Computed values

Cs5Rb2Au5 [C2/m] / DFT (r2SCAN) / mean Bader basin volume V_Bader of Cs 45.7 Å³ / mean Bader basin volume V_Bader of Rb 38.5 Å³ / mean Bader basin volume V_Bader of Au 56.8 Å³
MgMnPtO6 [P-31c] / DFT (r2SCAN) / mean Bader basin volume V_Bader of Mg 4.2 Å³ / mean Bader basin volume V_Bader of Mn 6.8 Å³ / mean Bader basin volume V_Bader of Pt 11.6 Å³ / mean Bader basin volume V_Bader of O 10.9 Å³
Cs2CaPuBr6 [Fm-3m] / r2SCAN+U / mean Bader basin volume V_Bader of Cs 44.2 Å³ / mean Bader basin volume V_Bader of Ca 13.4 Å³ / mean Bader basin volume V_Bader of Pu 24.3 Å³ / mean Bader basin volume V_Bader of Br 44.1 Å³
Tm5Si3C [P6_3/mcm] / DFT (r2SCAN) / mean Bader basin volume V_Bader of Tm 15.9 Å³ / mean Bader basin volume V_Bader of Si 30.5 Å³ / mean Bader basin volume V_Bader of C 16.4 Å³
MnTeO3 [Pnma] / r2SCAN+U / mean Bader basin volume V_Bader of Mn 10.3 Å³ / mean Bader basin volume V_Bader of Te 15.5 Å³ / mean Bader basin volume V_Bader of O 13.3 Å³
CeTcAsN [P4/nmm] / DFT (r2SCAN) / mean Bader basin volume V_Bader of Ce 17.7 Å³ / mean Bader basin volume V_Bader of Tc 17.6 Å³ / mean Bader basin volume V_Bader of As 21.9 Å³ / mean Bader basin volume V_Bader of N 12.7 Å³
La6EuOsBr12 [P-1] / r2SCAN+rVV10 / mean Bader basin volume V_Bader of La 23.7 Å³ / mean Bader basin volume V_Bader of Eu 21.0 Å³ / mean Bader basin volume V_Bader of Os 37.1 Å³ / mean Bader basin volume V_Bader of Br 42.4 Å³
Y2CuZn4Al3 [P-4m2] / DFT (r2SCAN) / mean Bader basin volume V_Bader of Y 16.7 Å³ / mean Bader basin volume V_Bader of Cu 17.2 Å³ / mean Bader basin volume V_Bader of Zn 22.1 Å³ / mean Bader basin volume V_Bader of Al 13.4 Å³